r2SCAN with HSE06's shift gives a-As0.5Se0.35Ge0.15 (remark: a learned potential made the glass; this method failed a lab check: Tauc gap, between like materials) a calculated Tauc gap of 1.24 eV.

r2SCAN+rVV10 predicts that a-In0.88Al0.06Si0.06Ox (remark: a learned potential made the glass) has a density of 6.447 g/cm³, a Young's modulus of 102 GPa, a mean coordination of the cations of 5.45, a mean bond length of 2.121 Å and a formation energy of -1.94 eV/atom.

DFT (r2SCAN) gives amorphous silicon aluminum oxynitride (Si0.63Al0.37O0.511N0.87) (remark: a learned potential made the glass) a static dielectric constant of 8.41.

r2SCAN+rVV10 gives a-Ge0.49Te0.37Si0.14 (remark: a learned potential made the glass) a density of 5.035 g/cm³, a Young's modulus of 41.7 GPa, a mean coordination of 3.26, a mean bond length of 2.556 Å and a formation energy of 0.0944 eV/atom.

r2SCAN with HSE06's shift predicts that a-TiHfOx (Ti:Hf = 76:24) (remark: a learned potential made the glass) has a calculated Tauc gap of 4.11 eV and a refractive index at 633 nm of 2.340.

DFT (r2SCAN) predicts that amorphous Hf37Al33La30 oxide (remark: a learned potential made the glass) has a static dielectric constant of 17.9.

r2SCAN with HSE06's shift gives amorphous Al58Zr42 oxynitride with 47% N (remark: a learned potential made the glass) a calculated Tauc gap of 3.43 eV and a refractive index at 633 nm of 2.238.

r2SCAN with HSE06's shift gives a-Se0.52Sb0.28Ag0.2 (remark: a learned potential made the glass; this method failed a lab check: Tauc gap, between like materials) a calculated Tauc gap of 1.13 eV.